Simulation summary

| Formula | System | Functional | Remark | Intrinsic-atomic-orbital (IAO) charge of P (ground state) [e] |
|---|---|---|---|---|
| Si4O5N2 on Si(001) | added P atom (bonded to 3 Si at 2.24 to 2.30 Å; 0.9 Å into the Si from the interface) at a Si dangling bond (backed by three Si, a model of the Pb1 centre) with P in place of the Si (charge 0; 0.9 Å into the Si from the interface) in a stack | hybrid DFT (HSE06) | one small model of the interface | -0.28 |